| formula | system | theory | remark | result |
|---|---|---|---|---|
| a-Al2O3 (7.2 OH/nm²) | inhibitor layer of octylphosphonic acid (bound by OctPO3H2 → OctPO3H2*), cell footprint 1.11 nm² | optB88-vdW//r²SCAN+rVV10 | r2SCAN+rVV10 missed its lab check on layers' densities and losses; one patch of a glass that a learned potential made; some protons have moved; the slab has a lower form | reaction energy per added molecule (from 0 to 0.9 per nm²) -2.81 eV; reaction energy per added molecule (from 0.9 to 1.8 per nm²) -2.65 eV; reaction energy per added molecule (from 1.8 to 2.7 per nm²) -2.17 eV; reaction energy per added molecule (from 2.7 to 3.6 per nm²) -2.52 eV; reaction energy per added molecule (from 3.6 to 4.5 per nm²) -2.34 eV; reaction energy per added molecule (from 4.5 to 5.4 per nm²) -0.84 eV |
| uncoated TiN(100) substrate | ordered monolayer of the carboxylic acid C5H10O2 (R-COOH → RCOO* + ½ H2, R = butyl) | BEEF-vdW on rev-vdW-DF2 geometries | not checked against measurements; a small difference, which magnifies errors | reaction energy per added molecule (on going from 3.20 to 3.74 per nm², negative if favourable) -2.6 eV; reaction energy per added molecule (on going from 3.74 to 4.48 per nm², negative if favourable) -2.4 eV |
| OH-covered Cu2O(100) (5.6 bridging OH per nm²), a model for native Cu oxide | inhibitor layer of trimethoxy(propyl)silane (bound by Si(nPr)(OMe)3 + H* → SiC5H13O2* + CH4O), cell footprint 1.43 nm² | HSE06-D3(BJ)//r²SCAN+rVV10 | r2SCAN+rVV10 missed its lab check on layers' densities and losses; this layer may not form | reaction energy per added molecule (from 0 to 0.7 per nm²) -1.11 eV; reaction energy per added molecule (from 0.7 to 1.4 per nm²) -1.26 eV; reaction energy per added molecule (from 1.4 to 2.1 per nm²) -0.69 eV; reaction energy per added molecule (from 2.1 to 2.8 per nm²) -0.05 eV |
| bare Mo(110) | inhibitor layer of ethanethiol (bound by EtSH → C2H5S* + ½ H2), 1.54 nm² cell | RPBE//r²SCAN+rVV10 | r2SCAN+rVV10 missed its lab check on layers' densities and losses | reaction energy per added molecule (from 0 to 0.7 per nm²) -1.88 eV; reaction energy per added molecule (from 0.7 to 1.3 per nm²) -1.78 eV; reaction energy per added molecule (from 1.3 to 2.6 per nm²) -1.74 eV; reaction energy per added molecule (from 2.6 to 3.3 per nm²) -1.37 eV; reaction energy per added molecule (from 3.3 to 4.6 per nm²) -1.22 eV; reaction energy per added molecule (from 4.6 to 5.2 per nm²) -0.88 eV |
| bare W(110) | inhibitor layer of trimethoxy(phenyl)silane (bound by SiPh(OMe)3 → SiC9H13O3* + ½ H2), 1.48 nm² cell | optB88-vdW//r²SCAN+rVV10 | r2SCAN+rVV10 missed its lab check on layers' densities and losses; a molecule has in effect broken | reaction energy per added molecule (from 0.7 to 1.3 per nm²) -2.17 eV; reaction energy per added molecule (from 1.3 to 2 per nm²) -1.06 eV |
| a-HfO2 (6.7 OH/nm²) | inhibitor layer of trichloro(propyl)silane (bound by Si(nPr)Cl3 + H* → SiC3H7Cl2* + HCl), cell footprint 1.19 nm² | HSE06-D3(BJ)//r²SCAN+rVV10 | r2SCAN+rVV10 missed its lab check on layers' densities and losses; one patch of a glass that a learned potential made | reaction energy per added molecule (from 0 to 0.8 per nm²) -1.16 eV; reaction energy per added molecule (from 0.8 to 1.7 per nm²) -1.00 eV; reaction energy per added molecule (from 1.7 to 2.5 per nm²) -0.68 eV; reaction energy per added molecule (from 2.5 to 3.3 per nm²) -0.28 eV |
| unmodified WO3(001) in the monoclinic phase | ordered monolayer of the phosphonic acid C11H25O3P (R-PO(OH)2 → RPO3H* + H*, R = undecyl, H* on a surface anion) | rev-vdW-DF2 | not checked against measurements; a small difference, which magnifies errors; at one density or more, protons moved, so the layer isn't quite the equation's product | reaction energy per added molecule (on going from 1.84 to 3.69 per nm², negative if favourable) -2.7 eV |
| unmodified copper (111) | ordered monolayer of the thiol C18H38S (R-SH → RS* + ½ H2, R = octadecyl) | rev-vdW-DF2 | not checked against measurements; without the metal adatoms that real thiolates bind; a small difference, which magnifies errors | reaction energy per added molecule (on going from 3.64 to 4.55 per nm², negative if favourable) -2.5 eV; reaction energy per added molecule (on going from 4.55 to 5.21 per nm², negative if favourable) -2.6 eV |
| bare Ru(0001) slab | inhibitor layer of ethanol (bound by EtOH → C2H5O* + ½ H2), cell footprint 1.57 nm² | r²SCAN+rVV10 | this method missed its lab check on layers' densities and losses | reaction energy per added molecule (from 4.4 to 5.1 per nm²) -0.46 eV; reaction energy per added molecule (from 5.1 to 5.7 per nm²) -0.53 eV; reaction energy per added molecule (from 5.7 to 6.3 per nm²) -0.33 eV |
| bare wurtzite ZnO(10-10) | ordered monolayer of the thiol C12H26S (R-SH → RS* + H*, R = dodecyl, H* on a surface anion) | optB88-vdW on rev-vdW-DF2 geometries | not checked against measurements; a small difference, which magnifies errors | reaction energy per added molecule (on going from 2.98 to 3.98 per nm², negative if favourable) -3.0 eV; reaction energy per added molecule (on going from 3.98 to 4.47 per nm², negative if favourable) -2.7 eV |
| a-SiO2 (4.1 OH/nm²) | inhibitor layer of acetic acid (bound by AcOH + OH* → C2H3O2* + H2O), cell footprint 1.45 nm² | r²SCAN+rVV10 | this method missed its lab check on layers' densities and losses; one patch of a glass that a learned potential made; the slab has a lower form | reaction energy per added molecule (from 0 to 0.7 per nm²) -0.14 eV; reaction energy per added molecule (from 0.7 to 1.4 per nm²) 0.21 eV; reaction energy per added molecule (from 1.4 to 2.1 per nm²) -0.02 eV; reaction energy per added molecule (from 2.1 to 2.8 per nm²) 0.21 eV; reaction energy per added molecule (from 2.8 to 3.4 per nm²) 0.17 eV; reaction energy per added molecule (from 3.4 to 4.1 per nm²) 0.61 eV |
| unmodified gold (111) | ordered monolayer of the thiol C10H5F17S (R-SH → RS* + ½ H2, R = 1H,1H,2H,2H-perfluorodecyl) | BEEF-vdW on rev-vdW-DF2 geometries | not checked against measurements; without the metal adatoms that real thiolates bind; without the herringbone reconstruction; a small difference, which magnifies errors | reaction energy per added molecule (on going from 2.29 to 2.75 per nm², negative if favourable) -0.9 eV; reaction energy per added molecule (on going from 2.75 to 3.43 per nm², negative if favourable) -1.4 eV |